amorphous Ga-Zn oxide (Ga:Zn = 1:2), Zn atom (bonded to 4 O; 3.65 Å from the defect) at interstitial H (charge -1; as H on metal; nearest metals Zn at 1.7 Å, Zn at 1.8 Å, Zn at 1.9 Å, Zn at 2.6 Å and Zn at 3.3 Å) | r2SCAN meta-GGA (remark: not checked against measurements; a learned potential made the glass; usually not the lowest form at this charge; without the cell's charged background, about 0.2 eV higher per unit of positive charge; with the core hole its sign may differ) | initial-state Zn 1s binding-energy shift (relative to its element's mean in the defect-free film): -0.37 eV | initial-state Zn 1s binding-energy shift (relative to the same atom without the defect): -0.10 eV
amorphous indium zinc oxide with an atomic In:Zn ratio of 1:2, Zn atom (bonded to 4 O; 2.88 Å from the defect) at an O vacancy holding two H (charge 0; as two H on metals; the missing O was bonded to 1 In and 3 Zn; nearest metals Zn at 1.9 Å, Zn at 2.0 Å, In at 2.1 Å, Zn at 2.7 Å and Zn at 2.9 Å) | r2SCAN meta-GGA (remark: not checked against measurements; a learned potential made the glass; with the core hole its sign may differ) | initial-state Zn 1s binding-energy shift (relative to its element's mean in the defect-free film): 0.66 eV | initial-state Zn 1s binding-energy shift (relative to the same atom without the defect): 0.28 eV